First-principles data

Measurements on InN (phase not stated) find a band gap of 0.7 eV (approximate, revised value). Calculations on B1 indium(III) nitride with MS0 yield a theoretical electronic band gap of 0.15 eV. With DFT (r2SCAN), we obtain for AlGa5N5As in #156 (at 6 GPa) (remark: doubtful: the k-mesh, or the interpolation on it, may be too coarse) an electronic density of states near the Fermi level (within about 0.4 eV) of 0.086 states/eV per atom.